Computed values

With r²SCAN, we obtain for Y₄Ni₃Cu in Pmm2 an Y 4d PDOS at E_F (states/eV/Y atom) of 0.84, a Ni 3d PDOS at E_F (states/eV/Ni atom) of 0.33 and a Cu 3d PDOS at E_F (states/eV/Cu atom) of 0.068.
Calculations on Sc4AsSe3 in Cmmm with r²SCAN yield a Sc 3d PDOS at E_F (states/eV/Sc atom) of 0.91, an As 4s PDOS at E_F (states/eV/As atom) of 0.004, an As 4p PDOS at E_F (states/eV/As atom) of 0.049 and a Se 4p PDOS at E_F (states/eV/Se atom) of 0.064.
Calculations on Ir₂CuGa₂ in P4/mbm with r²SCAN yield an Ir 5d PDOS at E_F (states/eV/Ir atom) of 0.39, a Cu 3d PDOS at E_F (states/eV/Cu atom) of 0.15, a Ga 4s PDOS at E_F (states/eV/Ga atom) of 0.017 and a Ga 4p PDOS at E_F (states/eV/Ga atom) of 0.16.
Calculations on YSnTe₃ in C2/m with r2SCAN+rVV10 yield a shear modulus μ of 11.5 GPa, a Young's modulus of 31.2 GPa, a ν of 0.36, a ρ_calc of 5.91 g/cc, a bulk modulus of 36.3 GPa and a universal elastic anisotropy index of 7.5.
With r2SCAN+U, we obtain for Cs3NaPu2Br9 in P-3m1 an occupied Br 4p band center relative to the Fermi level of -4.44 eV.
Calculations on Y₂PdAu in P4/mmm with r²SCAN yield a lightness (L*) of 72, a CIELAB a* of -4, a b* coordinate in CIELAB colour space of 20 and a metric chroma C*_ab of 20.
With r²SCAN, we obtain for Ba₂Pd₆InGe in C2/m a C46 of -10.2 GPa.
Calculations on Ti₅S₄ in I4/m with r²SCAN yield an Im ε_inter at ħω = 0.5 eV of 59, an Im ε_inter at ħω = 0.75 eV of 43, an Im ε_inter at ħω = 1 eV of 33, an Im ε_inter at ħω = 1.25 eV of 29, an Im ε_inter at ħω = 1.5 eV of 18 and an Im ε_inter at ħω = 2 eV of 15.
Calculations on Cs3PrEr2Te6 in C2/m with r2SCAN+rVV10 yield an average electron effective mass of 0.47 m0.
Calculations on Ho₄Si₂O₇S₃ in I4₁/amd with HSE (remark: 4f levels left out) yield a computed minimum vertical gap between the valence and conduction bands of 3.62 eV.
Calculations on Nb₂CoIrSn₂ in Pm with r²SCAN yield a computed energy gap of 1.0 eV.
Calculations on LaNiRhSnAs in P4/nmm with r²SCAN yield a lightness (L*) of 72, a CIELAB a* of -1, a b* coordinate in CIELAB colour space of 3 and a metric chroma C*_ab of 3.
With r²SCAN, we obtain for LaMg₄Cu in Pmma a bare plasma frequency ω_pl of 3.32 eV, a v_F,rms of 4.19 ×10⁵ m/s, a λ × ρ_0 of 20.3 ×10⁻¹⁶ Ω m², a minimum plasma energy ħω_p of 2.47 eV, a maximum plasma energy ħω_p of 4.28 eV and a resistivity–mean free path product along the best axis of 13.3 ×10⁻¹⁶ Ω m².
With r2SCAN+rVV10, we obtain for Ac4N2Se2S in C2/m a m_e*[010] of 0.42 m0, an electron effective mass along a direction 7° from [001] of 1.0 m0 and an electron effective mass at 7° from the normal to the bc plane of 12 m0.
Calculations on ZnMnTi(PO₄)₃ in Cc with r2SCAN+U yield a spin splitting between the valence band edges of 1.01 eV and an E_CBM(opposite spin) − E_CBM of 0.98 eV.
With r²SCAN, we obtain for V₄W₄Mo₃ in I4/mmm a σ_abs/V for a small spherical nanoparticle in water at λ = 400–700 nm of 11 μm²/μm³ and a σ_abs/V for a small spherical nanoparticle in water at λ = 700–1350 nm of 3.9 μm²/μm³.